| Formula | Symmetry | Method | Result |
|---|---|---|---|
| Sb4As2TeSe3 | Cm | r2SCAN+D3(BJ) | Te–neighbour distance averaged over the 3 closest atoms 2.994 Å; Se–neighbour distance averaged over the 3 closest atoms 2.791 Å |
| Sr2Sc2Ag2TeSe5 | Cm | r²SCAN | Te–neighbour distance averaged over the 3 closest atoms 2.880 Å; Se–neighbour distance averaged over the 3 closest atoms 2.693 Å |
| RbSc5Te2Se6 | Cm | r²SCAN | Te–neighbour distance averaged over the 3 closest atoms 2.927 Å; Se–neighbour distance averaged over the 3 closest atoms 2.693 Å |
| Pt8Te3Se5 | Cm | r2SCAN+D3(BJ) | Te–neighbour distance averaged over the 3 closest atoms 2.577 Å; Se–neighbour distance averaged over the 3 closest atoms 2.451 Å |
| HfZr2Se3TeS2 | Cm | r2SCAN+D3(BJ) | Te–neighbour distance averaged over the 3 closest atoms 2.891 Å; S–neighbour distance averaged over the 3 closest atoms 2.564 Å |
| Bi4STeSe4 | Cm | HSE06+D3 | Te–neighbour distance averaged over the 3 closest atoms 3.006 Å; Se–neighbour distance averaged over the 3 closest atoms 2.951 Å |
| Ta2WTe6 | C2/m | r2SCAN+D3(BJ) | Te–neighbour distance averaged over the 3 closest atoms 2.789 Å |